(100)-oriented Zr8Pd3Zn surface in P4/mmm, #123, outermost layer half a plane of Zr4Pd2, subsurface Zr4PdZn / r2SCAN / average surface energy 2.00 J/m^2 / mean direction-averaged surface stress (tensile positive) 1.9 N/m
(110)-oriented Ca2(O2)F2 surface in C2/m, #12, outermost layer F, subsurface Ca, from the bulk band edges / HSE06 / ionization potential (IP) 7.4 eV
diamond cubic Si in Fd-3m, Se on Si's site next to interstitial O / HSE06 / pair binding energy (energy cost of separating the pair) for Se_Si^•• + O_i^× ⇌ (Se_Si–O_i)^•• 0.32 eV / pair binding energy (energy cost of separating the pair) for Se_Si^• + O_i^× ⇌ (Se_Si–O_i)^• 0.26 eV / pair binding energy (energy cost of separating the pair) for Se_Si^× + O_i^× ⇌ (Se_Si–O_i)^× 0.20 eV
inverse spinel MgGa2O4 in Imma, #74, fluorine dopant on an oxygen site, Wyckoff site 8h, x = 0, y = 0.01, z = 0.24, growth conditions giving the lowest defect formation energy / r²SCAN with HSE06 band edges / defect formation energy at mid-gap -0.40 eV
(10-1)-oriented Ba2Yb(BO3)2Cl surface in P21/m, #11, outermost layer Ba (out of BaO), subsurface O, O (out of BaO) and B / r2SCAN / depth of empty surface states below the conduction band minimum 0.44 eV / mean tensile surface stress (τ_11 + τ_22)/2 0.5 N/m
GeSiS3 in P21/c, P on Si's site / HSE06 / transition level ε(-1/+1) measured from the VBM 1.68 eV / transition level ε(-1/+1) measured down from the CBM 1.22 eV
AgZn2InTe4 in I-42m, F on Te's site, in the growth that favours it most / r²SCAN+rVV10 with HSE06 band edges / defect formation energy at mid-gap 1.73 eV
Bi4Cu4S9 in Pnma, #62, fluorine dopant on a sulfur site, Wyckoff position 4c at (0.03, 0.25, 0.88), growth conditions giving the defect its lowest formation energy / r²SCAN with HSE06 band edges / energy of formation for net charge +1 with the electron chemical potential at the VBM -0.16 eV / energy of formation for net charge -1 with the electron chemical potential at the VBM 2.03 eV
In2O(PO4) in P-1, #2, vacancy on the phosphorus sublattice / r²SCAN with HSE06 band edges / no-phonon line energy for hole trapping by the defect in charge state -3 1.73 eV / lattice relaxation energy for hole capture by the -3 charge state 0.67 eV / average phonon energy for hole capture in charge state -3 38 meV / lower bound on the Huang–Rhys factor S for hole capture in charge state -3 17.8 / classical barrier ΔE_b for non-radiative hole capture in the -3 charge state 0.42 eV / emission peak energy for radiative hole capture in charge state -3 1.06 eV
ZrTi2Al4 in I4/mmm, (101) surface, ending in 2 Al over Ti / r2SCAN / site-projected magnetic moment of the outermost Ti atoms 0.70 μB
(001)-oriented r-TiAl2 surface, outermost layer Al, subsurface Ti / r2SCAN / surface relaxation Δz of the outer Al atoms (relative to the slab center, outward positive) 0.02 Å
Cu2MgSnSe4 in I-4, #82, fluorine dopant on a selenium site / r²SCAN with HSE06 band edges (remark: further charges may be stable) / transition level ε(-1/+1) measured from the VBM 0.69 eV / transition level ε(-1/+1) measured down from the CBM 0.28 eV
HgGa4P4Se in R3m, #160, magnesium dopant on a gallium site, Wyckoff position 3a (0, 0, 0.59) / r²SCAN with HSE06 band edges / transition level ε(-1/0) measured from the VBM 0.05 eV / transition level ε(-1/0) measured down from the CBM 1.58 eV
(110)-oriented Cu2FeSnS4 surface in P-42m, #111, outermost layer half a plane of Cu, subsurface S / r2SCAN / surface relaxation Δz of the outer Cu atoms (relative to the slab center, outward positive) -1.21 Å
(101)-oriented SrPdSn3 surface in I4mm, #107, outermost layer half a plane of Sr, subsurface Sn and Sn / r2SCAN / WF 3.0 eV
SnS in P212121, (010) surface, ending in half a plane of Sn over Sn, from the bulk band edges / r²SCAN+rVV10 / ionization potential (IP) 5.1 eV; vs lab value: SnS (Pnma): ionisation energy = 4.71 eV (single crystal, 300 K, XPS)